[DFT (r2SCAN)] monoclinic In4GaAlN3As3 (Cm): computed energy gap = 0.00 eV
[hybrid DFT (HSE06)] CdHg3S4 (Pm-3m): computed energy gap = 0.00 eV
[DFT (PBEsol)] tetragonal Au5Ag4Ge (P4/mmm), (101) surface plane, t_film = 11.4 Å: computed energy gap = 0.00 eV
[hybrid DFT (HSE06)] tetragonal Zr5Fe4Rh (P4/mmm), (110) surface plane, t_film = 4.5 Å: computed energy gap = 0.00 eV
[vdW-DF3-opt1] hexagonal YTaN2 (P63/mmc), (11-20) surface plane, t_film = 7.9 Å: computed energy gap = 0.00 eV
[v2-sregTM] cubic VTc (Pm-3m): computed energy gap = 0.00 eV
[DFT (r2SCAN)] orthorhombic Mn6Fe2Co3Ge (Amm2): computed energy gap = 0.00 eV
[hybrid DFT (HSE06)] tetragonal YAu2 (I4/mmm), (001) surface plane, t_film = 8.9 Å: computed energy gap = 0.00 eV